Within r²SCAN, cubic Ca3Cu4Zn4 in I-43m, No. 217 is found to have a shear modulus of 27.6 GPa, a Young's modulus E of 72.8 GPa, a Poisson ratio of 0.32, a density ρ of 5.07 g/cm³, a bulk modulus of elasticity of 66.9 GPa and a universal anisotropy of 0.07.

Within r²SCAN, cubic Sr4CaNb3O12 in Im-3m, No. 229 is found to have a DOS at E_F of 0.28 per eV per atom.

Within r²SCAN, tetragonal MgPd6Au2 in P42/mnm, No. 136 is found to have a plasma energy ħω_p of 4.39 eV, an rms band velocity at the Fermi level of 3.85 ×10⁵ m/s, a ρ_0λ product of 11.9 ×10⁻¹⁶ Ω m², a smallest intraband plasma frequency of 4.34 eV, a ħω_p (max) of 4.47 eV and a product of resistivity and electron mean free path along the most favourable axis of 10.4 ×10⁻¹⁶ Ω m².

Within r²SCAN+rVV10, monoclinic RbLiErCl5 in C2/c, No. 15 is found to have an energy separation between the two highest valence bands of 0.00 eV.